First-principles data

gas-phase silyl group transfer between ScBr3 and SiHCl3 producing Sc(SiCl3)Br2 and HBr was studied in ωB97X-D3(BJ), where its d(H–Br) of the new bond in the second product equals 1.42 Å and its Mayer bond order of the second product's new hydrogen–bromine bond equals 0.99. Within ωB97X-D3(BJ), the transition state of the gas-phase protolysis TaBr2Cl3 + HCl → TaBrCl4 + HBr (singlet path) is found to have a length of the forming H–Br bond of 1.66 Å and a MBO of the forming H–Br bond of 0.50. the reactant complex of the gas-phase protolysis ScBr3 + CH3SH → Sc(CH3S)Br2 + HBr (singlet) was studied in ωB97X-D3(BJ), where its r_H–Br (bond formed during the reaction) equals 3.57 Å and its H-Br MBO (bond formed on reaction) equals 0.00. Within ωB97X-D3(BJ), the reactant-side complex (gas-phase protolysis, W(NH2)2Br3 + NH3 → W(NH2)3Br2 + HBr) (S = 1/2) is found to have a r_H–Br (bond formed during the reaction) of 2.82 Å and a H-Br MBO (bond formed on reaction) of 0.00. the MoBr4 + HCl → MoBr3Cl + HBr protolysis transition state in the gas phase (on the S = 1 surface) was studied in ωB97X-D3(BJ), where its length of the forming H–Br bond equals 2.30 Å and its MBO of the forming H–Br bond equals 0.10.